Within RPBE ΔSCF on r²SCAN+rVV10 geometries, a Cl atom (bonded to Al of the surface) of the adsorbed product of the step BCl3 → BCl2* + Cl* on pristine Al(111) (θ = 0.91 nm⁻²) (remark: not checked against measurements; the product may have lower forms) is found to have a Cl 2p3/2 binding energy shift relative to Cl bonded to B in gas-phase BCl3 (work function of the adsorbate-free surface added) of -4.71 eV. Within HSE06 ΔSCF on r²SCAN+rVV10 geometries, a Cl atom (bonded to Ta of the surface) of reacted SiH2Cl2 (split into ClH2Si (on O) and Cl (on Ta)) on amorphous Ta2O5 with 4.7 OH groups/nm² (θ = 0.79 nm⁻²) (remark: not checked against measurements; one small patch, and a learned potential made the glass; the surface is metastable, as it has a lower form; other products may be lower) is found to have a Cl 2p3/2 binding energy minus that of Cl bonded to Si in gaseous SiH2Cl2 of -3.80 eV. Within PBEsol ΔSCF on r²SCAN+rVV10 geometries, a Cl atom (bonded to B; one of 3 alike) of intact adsorbed BCl3 on amorphous Si3N4 with 4.3 F and 4.3 NH per nm² (coverage 0.86 per nm²) (remark: not checked against measurements; one small patch, and a learned potential made the glass; the surface is metastable, as it has a lower form) is found to have a Cl 2p3/2 binding energy minus that of Cl bonded to B in gaseous BCl3 of -3.22 eV. A Cl atom (in Cl3Ti; bonded to Ti) of the adsorbed product of the step TiCl4 → TiCl3* + Cl* on bare TiO2 rutile (110) surface (θ = 0.87 nm⁻²) was studied in HSE06 ΔSCF on r²SCAN+rVV10 geometries (remark: not checked against measurements; the product may have lower forms), where its Cl 2p3/2 binding energy minus that of Cl bonded to Ti in gaseous TiCl4 equals -1.82 eV. Within HSE06 ΔSCF on r²SCAN+rVV10 geometries, a Cl atom (bonded to Ta, and to Al of the surface; one of 4 alike) of intact adsorbed TaCl5 on bare, unpassivated (10-10) AlN (θ = 1.08 nm⁻²) (remark: not checked against measurements; partly dissociated, with a bond stretched by over 18%; at best metastable, as a reacted form is lower) is found to have a Cl 2p3/2 core-electron binding-energy shift relative to molecular TaCl5 in the gas phase, Cl bound to Ta, mean over 5 atoms of -1.83 eV. A Cl atom (in Cl3Hf; bonded to Hf; accepting an H bond from O) of reacted HfCl4 (split into Cl3Hf (on O and Y) and Cl (on Y)) on hydroxylated bixbyite Y2O3(111), with 3.1 bridging OH per nm² (coverage 0.52 per nm²) was studied in HSE06 ΔSCF on r²SCAN+rVV10 geometries (remark: not checked against measurements; other products may be lower), where its Cl 2p3/2 binding energy minus that of Cl bonded to Hf in gaseous HfCl4 equals -3.95 eV. A Cl atom (in Cl3Zr; bonded to Zr; accepting an H bond from N; one of 3 alike) of the adsorbed product of the step N-H* + ZrCl4 → N-ZrCl3* + HCl on TiN(111) with a full NH adlayer extending the nitrogen sublattice (θ = 1.08 nm⁻²) was studied in PBEsol ΔSCF on r²SCAN+rVV10 geometries (remark: not checked against measurements; an idealized termination; the product may have lower forms), where its Cl 2p3/2 binding energy shift relative to Cl bonded to Zr in gas-phase ZrCl4 (work function of the adsorbate-free surface added) equals -5.00 eV. A Cl atom (in Cl3Ta; bonded to Ta, and to Mo of the surface) of reacted TaCl5 (split into Cl3Ta (on Mo) and 2 × Cl (on Mo)) on bare Mo(110) (coverage 0.89 per nm²) was studied in RPBE ΔSCF on r²SCAN+rVV10 geometries (remark: not checked against measurements; other products may be lower), where its ΔE_B(Cl 2p3/2) + Φ(adsorbate-free surface), relative to the average over 5 Cl bonded to Ta in gaseous TaCl5 equals -2.05 eV. A Cl atom (bonded to Mo; one of 3 alike) of intact adsorbed MoCl5 on α-cristobalite SiO2(101) with OSiMe3 and OH coverages of 2.4 and 2.4 nm⁻² (θ = 0.61 nm⁻²) was studied in r²SCAN ΔSCF on r²SCAN+rVV10 geometries (remark: not checked against measurements; one of several forms of this termination; less sure, as electrons probably drifted into a level that the hole pulls down), where its Cl 2p3/2 binding energy minus that of Cl bonded to H in gaseous HCl equals -3.11 eV and its final-state effect on the Cl 2p3/2 core-electron binding energy shift from Cl bonded to H in gaseous HCl equals -3.07 eV. Within r²SCAN ΔSCF on r²SCAN+rVV10 geometries, a Cl atom (bonded to Ta, and to Ir of the surface; one of 4 alike) of intact adsorbed TaCl5 on pristine Ir(111) (θ = 0.98 nm⁻²) (remark: not checked against measurements) is found to have a ΔE_B(Cl 2p3/2) + Φ(adsorbate-free surface), relative to the average over 5 Cl bonded to Ta in gaseous TaCl5 of -2.19 eV, an initial-state part of the Cl 2p3/2 shift (relative to Cl bonded to Ta in gaseous TaCl5, a mean over 5 such atoms, after adding the adsorbate-free surface's work function) of 0.42 eV and a final-state (screening) part of the Cl 2p3/2 shift (relative to Cl bonded to Ta in gaseous TaCl5, a mean over 5 such atoms, after adding the adsorbate-free surface's work function) of -2.61 eV. A Cl atom (bonded to Ta) of intact adsorbed TaCl5 on pristine Co(0001) (θ = 1.19 nm⁻²) was studied in RPBE ΔSCF on r²SCAN+rVV10 geometries (remark: not checked against measurements; a charge-transfer final state, so the main line may lie higher), where its ΔE_B(Cl 2p3/2) + Φ(adsorbate-free surface), relative to the average over 5 Cl bonded to Ta in gaseous TaCl5 equals -3.27 eV. A Cl atom (bonded to Ta, and to Ga of the surface) of intact adsorbed TaCl5 on InGaZnO4 (amorphous, bare surface) (θ = 0.86 nm⁻²) was studied in HSE06 ΔSCF on r²SCAN+rVV10 geometries (remark: not checked against measurements; one small patch, and a learned potential made the glass; partly dissociated, with a bond stretched by over 18%; a bond of the surface opens), where its Cl 2p3/2 core-electron binding-energy shift relative to molecular TaCl5 in the gas phase, Cl bound to Ta, mean over 5 atoms equals -0.48 eV.